Computed values

| crystal | space group | system | theory | remark | result |
|---|---|---|---|---|---|
| Rh2PdSn | I4/mmm | (100) surface, 6.1 Å film | r2SCAN+rVV10 | doubtful: it includes the strain energy of another functional's geometry | surface energy 2.01 J/m2 |
| Ba$_4$C$_2$N$_4$Br$_2$ICl | P1 | - | HSE06 hybrid DFT | - | mean distance from Cl to its 4 nearest neighbours 3.282 Å |
| zinc metatitanate | Cmc2$_1$ | (010)-oriented surface, 13.7 Å slab | DFT (PBEsol) | - | electron affinity 3.92 eV |
| Tl2TiCl2Br4 | C2/m | - | DFT (PBEsol) | without LO-TO splitting | highest zone-center phonon 347 cm-1 |